DFT results

Task: estimate the PET-MAD-S 1.6 (machine-learned potential) result for Ga2AlP2Sb (P3m1).
Answer: mean atomic volume 23.0 A^3/atom

Task: estimate the Stillinger-Weber (force field) result for Hg2Zn2SeSTe2 (Pm).
Answer: mean atomic volume 26.7 A^3/atom